DFT results

| Formula | Symmetry | Case | Functional | Remark | Result | measured |
|---|---|---|---|---|---|---|
| MgCdZn$_{2}$S$_{4}$ | No. 156 | - | DFT-PBE | - | hole effective mass (harmonic mean over directions) 0.530 m₀ | - |
| orthorhombic tridymite (SiO$_{2}$) | No. 20 | - | HSE06@PBE | - | computed VBM–CBM gap 7.4 eV | SiO2 (amorphous, fused silica): band gap = 8.9 eV |
| ordered W$_{0.5}$Mo$_{0.5}$O$_{3}$ | No. 99 | - | DFT-PBE | - | lattice constant a 5.331 Å; c-axis lattice parameter 4.066 Å; mass density 5.401 g/cc; mean NN distance 1.821 Å; smallest first-neighbour distance of oxygen 1.714 Å; d$_{max}$ from O to its first coordination shell 1.913 Å | - |
| HfTiO4 | P21/m | - | DFT-PBEsol | - | smallest first-neighbour distance of hafnium 2.025 Å; d$_{max}$ from Hf to its first coordination shell 2.255 Å | - |
| Ta2NbWO8 | Imm2 | -1.6% biaxial strain in the (001) plane | DFT-PBEsol | - | lattice constant a 6.842 Å; b 6.845 Å; c-axis lattice parameter 5.858 Å; mass density 9.282 g/cc; mean NN distance 1.976 Å; smallest first-neighbour distance of oxygen 1.918 Å | - |
| MgS | No. 186 | at 1.5 GPa | HSE06@PBE | - | computed VBM–CBM gap 4.6 eV | - |
| rutile VO$_{2}$ | No. 136 | +2.4% uniaxial strain along [001] | DFT-PBE | - | net magnetic moment μ 0.3 μB/atom | - |
| InCu2Sb | P-6m2 | - | DFT-PBE | - | E$_{f}$ 0.0 eV atom⁻¹ | - |
| AuBiSn2O6 | Pmm2 | - | DFT-PBE | - | mass density 8.490 g/cc; mean NN distance 2.098 Å; lattice constant a 4.101 Å; b 8.717 Å; c-axis lattice parameter 4.045 Å; avg. NN distance at the Bi site (4 neighbors) 2.348 Å | - |
| Nd$_{2}$O$_{2}$Se | No. 164 | - | r2SCAN+D3(BJ) | - | E$_{f}$ -3.4 eV atom⁻¹ | - |
| cubic SrTiO$_{3}$ | - | -1% uniaxial strain along [001] | DFT (r2SCAN) | doubtful | hole effective mass (harmonic mean over directions) 1.146 m₀ | - |
| Ti$_{2}$VPt | No. 225 | - | DFT (r2SCAN) | - | net magnetic moment μ 0.2 μB/atom | - |